Calculated properties

cubic MnSrCs<sub>2</sub>I<sub>6</sub> (Fm-3m, No. 225); HSE06; heat of formation -1.59 eV atom⁻¹
Ba4H4At3I (I4mm); r2SCAN; directionally averaged hole effective mass (harmonic mean) 0.623 m₀
In2Ga2TeS5 (Cm); BEEF-vdW; V/N 26.2 Å³ per atom
rhombohedral Al<sub>3</sub>ZnCa<sub>2</sub> (R-3m, No. 166); HSE06; computed bandgap 0.00 eV
hexagonal ordered Ta<sub>0.6</sub>Nb<sub>0.4</sub>N (P-6m2, No. 187); OFR2 (remark: doubtful: it includes the strain energy of another functional's geometry); heat of formation -1.40 eV atom⁻¹
tetragonal Sb (I4/mmm, No. 139); MN15-L; density of states within about 0.2 eV of the Fermi energy 0.670 states/eV per atom; average Fermi velocity 14.13 10⁵ m/s
trigonal Nb<sub>5</sub>TaS<sub>6</sub> (P-31m, No. 162), +3% isotropic strain within the (0001) plane; HSE06; V/N 15.8 Å³ per atom
tetragonal MoTiN (P4/nmm, No. 129), lattice fixed to that of HfMoN; PBEsol; wavenumber of the lowest-lying optical phonon at the Brillouin zone centre (negative if imaginary) 131.8 cm-1
cubic KRbO (F-43m, No. 216); SevenNet-0 (machine-learned potential); B<sub>0</sub> 26 GPa
MgTaIr2 (Fm-3m); r2SCAN; density of states within about 0.2 eV of the Fermi energy 0.888 states/eV per atom; average Fermi velocity 3.290 10⁵ m/s
rhombohedral In<sub>4</sub>HgAs<sub>4</sub>S (R3m, No. 160), lattice fixed to that of HgIn<sub>4</sub>P<sub>4</sub>S; SevenNet-0+D3(BJ) (machine-learned potential); wavenumber of the lowest-lying optical phonon at the Brillouin zone centre (negative if imaginary) 12.45 cm-1
orthorhombic SnCdSTe (Pmm2, No. 25), lattice fixed to that of CdHgSTe; r2SCAN; computed bandgap 0.00 eV